Computed values

GeSeSnTe (R3̄m, No. 166), R3̄m ordering, 25% unlike pairs; revTPSS (remark: doubtful: the cells may differ in a second way, such as a distortion that only some of them made, so their differences needn't come from the stated change); computed band gap Eg 0.00 eV